DFT results

PBE+U run on infinite-layer CuCaO2, neutral antisite calcium on the copper sublattice, 32-atom supercell finished: density of states within about 0.4 eV of the Fermi level = 0.158 states/eV per atom
r2SCAN meta-GGA run on TaTiSi4 (Amm2), germanium atom occupying a silicon lattice site (site 3 of 4), x_Ge = 25% finished: density of states within about 0.4 eV of the Fermi level = 0.403 states/eV per atom
PW91 run on Mo6CoNiB6 (C2/m) finished: density of states within about 0.4 eV of the Fermi level = 0.412 states/eV per atom
DFT-LDA run on Al8Nb3 (C2/m) finished: density of states within about 0.4 eV of the Fermi level = 0.432 states/eV per atom
DFT-LDA run on SrPd5 (P6/mmm), neutral Pd vacancy (8-fold site), 36-atom cell finished: density of states within about 0.4 eV of the Fermi level = 0.825 states/eV per atom
DFT (PBEsol) run on A15 CoV3, neutral antisite vanadium on the cobalt sublattice, 32-atom supercell finished: density of states within about 0.4 eV of the Fermi level = 0.979 states/eV per atom
r²SCAN+rVV10 run on AlNaTe2 (Amm2) finished: density of states within about 0.4 eV of the Fermi level = 0.332 states/eV per atom
DFT (PBEsol) run on NbRuO4 (F222) (remark: doubtful) finished: density of states within about 0.4 eV of the Fermi level = 0.480 states/eV per atom, spin polarisation near the Fermi level = -11.52 %
DFT (PBEsol) run on Si5C (Imm2), neutral silicon vacancy (next to 1 C), 30-atom supercell finished: density of states within about 0.4 eV of the Fermi level = 0.182 states/eV per atom
WC run on SnCdTe3 (R3m), antimony atom occupying a tin lattice site, x_Sb = 25% finished: density of states within about 0.4 eV of the Fermi level = 0.580 states/eV per atom
DFT (PBEsol) run on gray antimony (Sb) (remark: doubtful) finished: density of states within about 0.4 eV of the Fermi level = 0.169 states/eV per atom
DFT (PBE) run on L10 NiZn (P4/mmm) finished: density of states within about 0.4 eV of the Fermi level = 0.390 states/eV per atom